With optB86b-vdW, we obtain for neutral antisite iron on the germanium sublattice in Fe6CoGe [P4/mmm, #123] (simulation box of 32 atoms) a N(E) within ~0.4 eV of E_F of 0.843 states/eV per atom, a spin polarization around the Fermi energy of -10.51 %, a net spin magnetic moment per cell of 62.76 μ_B and a maximum spin magnetic moment on a single atom of 2.337 μ_B.
With HSE06 hybrid DFT, we obtain for HgSnBi2 [Fm-3m, #225] a N(E) within ~0.4 eV of E_F of 0.573 states/eV per atom.
Calculations on a nitrogen substitutional on oxygen in GdSnO [P4/nmm, #129] (1 out of 8) with PBEsol+D3(BJ)+U+SOC yield a N(E) within ~0.4 eV of E_F of 0.278 states/eV per atom, a net spin magnetic moment per cell of 55.66 μ_B, a maximum spin magnetic moment on a single atom of 6.817 μ_B and a maximum on-site orbital magnetic moment (absolute value) of 0.008 μ_B.
With r2SCAN meta-GGA, we obtain for a silver substitutional on platinum in MnPtGe [P-6m2, #187] (1 out of 12) a N(E) within ~0.4 eV of E_F of 0.380 states/eV per atom, a spin polarization around the Fermi energy of -22.00 % and a maximum spin magnetic moment on a single atom of 4.154 μ_B.